Relaxed structures from a DFT study of the gas-phase protolysis AlH(CH3)2 + PH3 → Al(CH3)2(PH2) + H2

They can include metastable forms and fragments. Learned potentials proposed many of the starting structures.

A free molecule (1 Al, 2 C, 8 H and 1 P atoms, singlet), relaxed in ωB97X-D3(BJ):
12
pbc="F F F"
Al -0.018 0.147 0.118
C -0.978 0.434 -1.556
H -0.884 1.46 -1.945
H -0.61 -0.254 -2.338
H -2.054 0.217 -1.436
C -0.142 -1.552 1.069
H -1.194 -1.797 1.3
H 0.236 -2.379 0.441
H 0.422 -1.567 2.015
P 1.184 1.895 1.055
H 1.76 2.314 -0.174
H 2.279 1.082 1.45

The reactants' complex (1 Al, 2 C, 10 H and 1 P atoms, singlet), relaxed in ωB97X-D3(BJ):
14
pbc="F F F"
Al -0.187 -0.182 0.788
C 1.646 -0.9 0.697
H 2.143 -0.808 1.679
H 2.278 -0.356 -0.026
H 1.676 -1.971 0.43
C -0.453 1.771 0.803
H -0.208 2.184 1.798
H 0.196 2.293 0.079
H -1.496 2.066 0.591
H -1.321 -1.1 1.459
P -0.916 -0.652 -1.599
H -0.22 -0.059 -2.673
H -2.228 -0.3 -1.974
H -0.911 -1.986 -2.053
